First-principles data

[r2SCAN on HSE06 geometries] 2H-AlN, nearest-neighbor Ti_Al–Zn_Al pair, charge +1, spin 1/2, about Cs symmetry, nucleus: Al with 4 N at 1.87 to 1.90 Å, 1.9 Å from the atom with the most spin, mean of 2 alike (remark: the isotropic part lacks core polarization): isotropic ²⁷Al hyperfine coupling a = -21.1 MHz, axial ²⁷Al hyperfine coupling b (A∥ = a + 2b) = 0.62 MHz
[HSE06] alpha-Al2O3 (space group R-3c), Ga on Al's site next to interstitial O, charge +1, spin 1/2, about C1 symmetry, nucleus: Al with 6 O at 1.76 to 1.96 Å, 1.77 Å from the atom with the most spin (remark: the isotropic part lacks core polarization): isotropic ²⁷Al hyperfine coupling a = -17.0 MHz, axial ²⁷Al hyperfine coupling b (A∥ = a + 2b) = 1.83 MHz